Calculated properties

Y5PSe4 (I4/mmm) by r2SCAN -> Y 4d contribution to N(EF) in states per eV per Y atom 0.68, P 3p contribution to N(EF) in states per eV per P atom 0.062, Se 4p contribution to N(EF) in states per eV per Se atom 0.077
Ti4Y2O11 (C2/c) by r2SCAN -> Vzz(Y) -4.00 ×10²¹ V/m², EFG asymmetry (Y) 0.80
Sn3Pd2IrMg3 (P-62m), 119Sn Mössbauer resonance by r2SCAN -> Sn Mössbauer shift δ (w.r.t. CaSnO3 or SnO2) 1.99 mm/s, Mössbauer quadrupole splitting of tin 1.20 mm/s, Vzz(Sn) -12.7 ×10²¹ V/m², EFG asymmetry (Sn) 0.93
Sn2Ag2Te3 (P21/c) by r2SCAN+rVV10 -> Fermi-level density of states g(EF) in the presence of SOC 0.06 per eV per atom
ScAgKCl6 (C2) by r2SCAN+rVV10 -> hole effective mass along b 2.3 m0, hole effective mass along [100] 14 m0
SnSeS (P63mc) by r2SCAN+rVV10 -> mean atomic volume 24.6 Å3/atom
Fe2Sr3O5 (Immm) by r2SCAN -> average on-site plus induced spin moment μs per Fe 3.88 Bohr magnetons
Ac2NHTe (I-4m2) by HSE06 -> calculated smallest valence-to-conduction band separation at the same k-point 1.74 eV, calculated Eg^SOC 1.39 eV, calculated smallest direct gap including spin–orbit coupling (SOC) 1.39 eV